Compound & Space group & Case & Theory & Remark & Result \\
\hline
OH-terminated α-cristobalite SiO2(101) bearing 4.9 single Si–OH groups per square nanometer & - & O atom (in C10H24N3O3W; bonded to 2 O) of the adsorbed product of the step O-W(NtBu)2(NMe2)* + O3 → O-W(NtBu)2(NMeCH2-OOOH)* (earlier: W(NtBu)2(NMe2)2 binds at O-H and loses NMe2 as HNMe2), surface coverage 0.61 nm⁻² & r²SCAN ΔSCF on r²SCAN+rVV10 geometries & not checked against measurements; the product may have lower forms; less sure, as electrons probably drifted into a level that the hole pulls down & O 1s chemical shift relative to O with 2 O neighbors in gas-phase O3 -6.50 eV; O 1s final-state (relaxation) shift relative to O bonded to 2 O in gas-phase O3 -2.29 eV \\
amorphous HfO2 with an amorphous La2O3 overlayer & - & O atom (bonded to 3 La at 2.31 to 2.36 Å; 3.9 Å from the defect's centre; 6.3 Å into the amorphous La2O3 from the interface) at an O vacancy (charge +2; 3.5 Å into the amorphous La2O3 from the interface) in a stack & HSE06 ΔSCF & atoms' shifts narrowly missed their lab check; one small model of the interface; includes a wider rearrangement of the stack & O 1s binding energy shift relative to the average inside the defect-free amorphous La2O3 0.09 eV \\
cubic Y2O3 & Ia-3 & Bi_Y center, charge -2, on the Y site with 6 O at 2.25 to 2.33 Å, atom: O with 3 Y at 2.13 to 2.23 Å, 3.4 Å from the defect & HSE06 ΔSCF on r²SCAN geometries & such values missed their lab check & ΔBE(O 1s) vs. defect-free bulk -1.35 eV \\
monoclinic ZrO2 & P21/c & Ca_Zr–H_i complex, charge -1, atom: O with 1 H at 0.99 Å, 2 Zr at 2.11 to 2.25 Å and 1 Ca at 2.31 Å, 1.0 Å from the defect & r²SCAN ΔSCF & such values missed their lab check & O 1s core-level shift relative to the same site in the perfect crystal 1.39 eV; O 1s XPS chemical shift vs. the mean of all oxygen sites in the defect-free crystal 1.17 eV; initial-state O 1s binding-energy shift with respect to the corresponding site in the pristine crystal 0.60 eV; ΔE_B(O 1s) due to final-state effects (vs. the same site in the pristine host) 0.79 eV \\
amorphous In-Ga-O with In:Ga = 2:1 & - & O atom (of those within 4 Å) whose 1s level changes most at an O vacancy (charge +2) & HSE06 ΔSCF on r²SCAN geometries & not checked against measurements; a learned potential made the glass; without the cell's charged background, about 0.2 eV higher per unit of positive charge; some sites aren't minima in HSE06; some sites include a lasting rearrangement of the glass & ΔBE(O 1s) vs. the defect-free film's O mean, avg. of the 6 sites bonded to 3 In + 1 Ga 0.13 eV; ΔBE(O 1s) vs. the defect-free film's O mean, avg. of the 4 sites bonded to 1 In + 2 Ga 0.66 eV \\
monoclinic HfO2 & P21/c & Mg_Hf–Nb_Hf complex, charge -1, atom: O with 1 Nb at 1.87 Å, 1 Hf at 2.08 Å and 1 Mg at 2.27 Å, 1.9 Å from the defect & PBEsol ΔSCF on r²SCAN geometries & such values missed their lab check & O 1s core-level shift relative to the same site in the perfect crystal -0.10 eV; O 1s XPS chemical shift vs. the mean of all oxygen sites in the defect-free crystal -0.33 eV \\
amorphous mixed oxide of indium, gallium and zinc in the atomic proportions 1:1:4 & - & O atom (neighbours Ga at 1.84 Å (which has 4 O), Ga at 1.92 Å (3 O), Zn at 1.98 Å (5 O); 2.86 Å from the defect) at an O vacancy holding one H (charge -1; as H on metal; the missing O was bonded to 1 Ga and 2 Zn; nearest metals Ga at 1.6 Å, Zn at 1.7 Å, Zn at 2.3 Å, Zn at 3.1 Å and Zn at 3.2 Å) & HSE06 ΔSCF on r²SCAN geometries & not checked against measurements; a learned potential made the glass; metals trap two of the electrons, and in HSE06 such forms are almost never as stable as charge +1; without the cell's charged background, about 0.2 eV higher per unit of positive charge & O 1s binding energy relative to the average for oxygen in the defect-free film -0.05 eV \\
clean CoSi2(111) surface with Si–Co–Si trilayer termination & - & O atom (in C4CoO4; bonded to C; O-C 1.15 Å; one of 6 alike) of reacted Co2(CO)8 (split into 2 × C4CoO4 (on Co and Si)), surface coverage 0.91 nm⁻² & r²SCAN ΔSCF on r²SCAN+rVV10 geometries & not checked against measurements; other products may be lower & ΔE_B(O 1s) + Φ(adsorbate-free surface), relative to the average over 6 O bonded to C in gaseous Co2(CO)8 -2.18 eV; initial-state part of the O 1s shift (relative to O bonded to C in gaseous Co2(CO)8, a mean over 6 such atoms, after adding the adsorbate-free surface's work function) -0.15 eV; final-state (screening) part of the O 1s shift (relative to O bonded to C in gaseous Co2(CO)8, a mean over 6 such atoms, after adding the adsorbate-free surface's work function) -2.03 eV \\
hydroxylated hexagonal La2O3(0001), with 10.0 OH per nm² & - & O atom (in C6H19N3OTa; bonded to H and Ta, and to 2 La of the surface; donating an H bond to O) of the adsorbed product of the step O-Ta(NMe2)4* + H2O → O-Ta(NMe2)3(OH)* + HNMe2 (earlier: Ta(NMe2)5 binds at O-H and loses NMe2 as HNMe2), coverage 0.83 per nm² & r²SCAN ΔSCF on r²SCAN+rVV10 geometries & not checked against measurements; one of several forms of this termination; the surface is metastable, as it has a lower form; the product may have lower forms; a little less sure, as it converged slowly & O 1s binding energy shift relative to O bonded to 2 H in gas-phase H2O -5.23 eV; electronic relaxation part of the oxygen 1s XPS shift, referenced to O attached to 2 H in H2O vapour -3.60 eV \\
amorphous SiO2 with an amorphous Hf0.5Zr0.5O2 overlayer & - & O atom (bonded to 2 Hf at 2.04 to 2.21 Å and 1 Zr at 2.06 Å; 5.1 Å from the defect's centre; 2.8 Å into the amorphous Hf0.5Zr0.5O2 from the interface) at an O vacancy (charge -2; 5.6 Å into the amorphous Hf0.5Zr0.5O2 from the interface) in a stack & PBEsol ΔSCF on HSE06 geometries & atoms' shifts narrowly missed their lab check; one small model of the interface; includes a wider rearrangement of the stack & change in the same atom's O 1s binding energy on introducing the defect -0.21 eV; O 1s initial-state shift referenced to the same atom without the defect -0.19 eV; ΔE_B^final(O 1s), screening term only, vs. the same atom without the defect -0.02 eV \\
(001)Si/Al2O3 structure & - & O atom (bonded to 3 Al at 1.70 to 1.95 Å; 3.8 Å from the defect's centre; 2.8 Å into the amorphous Al2O3 from the interface) at interstitial H (charge -1; 0.9 Å into the Si from the interface) in a stack & HSE06 ΔSCF & atoms' shifts narrowly missed their lab check; one small model of the interface & change in the same atom's O 1s binding energy on introducing the defect 1.02 eV \\
orthorhombic-phase Hf0.5Zr0.5O2 layer contacted on both sides by tungsten (001) & - & O atom (bonded to 1 Hf at 2.04 Å and 2 Zr at 2.15 to 2.16 Å; 3.3 Å from the defect's centre; 3.6 Å into the orthorhombic Hf0.5Zr0.5O2 from the electrode's outer plane that the polarization points towards) at an O vacancy (2.0 Å into the orthorhombic Hf0.5Zr0.5O2 from the electrode's outer plane that the polarization points towards) in a stack & PBEsol ΔSCF on r²SCAN geometries & atoms' shifts narrowly missed their lab check; one small model of the interface & change in the same atom's O 1s binding energy on introducing the defect -0.43 eV; O 1s initial-state shift referenced to the same atom without the defect -0.41 eV; ΔE_B^final(O 1s), screening term only, vs. the same atom without the defect -0.02 eV \\